Calculations on cubic Pd5Hf [F-43m, #216] with PET-OMat-S (machine-learned potential) yield a compression modulus of 164 GPa.
With revPBE, we obtain for orthorhombic BiY3O4Se2 [Amm2, #38] ((010) in-plane biaxial strain of -1%) a theoretical min. direct gap of 2.166 eV.
With DFT (r2SCAN), we obtain for Al3P2As [Imm2] (on the lattice of Ga3P2As) a theoretical band gap of 1.8 eV.
With rev-vdW-DF2, we obtain for monoclinic PdPtSe4 [P21/c, #14] (remark: doubtful: the gap is so narrow that the bands may be crossed or inverted) a theoretical band gap of 0.1 eV.
With DFT (PBE), we obtain for orthorhombic WRuCN [Pmn21, #31] (remark: doubtful: it includes the strain energy of another functional's geometry) a heat of formation of 0.1 eV/atom.
With SevenNet-0 (machine-learned potential), we obtain for cubic PtSi [P213, #198] a lowest zone-center optical phonon frequency (negative if imaginary) of 15.55 cm^-1.
Calculations on orthorhombic ZrTiCrN3 [Imm2, #44] (+2% (001) biaxial strain, out-of-plane dimension fixed) with DFT (PBE) yield a mean nearest-neighbor separation of 2.137 angstrom, a shortest Cr–neighbor distance in the first coordination shell of 2.101 angstrom and a distance from Cr to its farthest first-shell neighbor of 2.242 angstrom.
With DFT (PBEsol), we obtain for trigonal Mn2V [P-3m1, #164] a N(EF) of 1.197 states/eV per atom and an average Fermi velocity of 3.251 10⁵ m/s.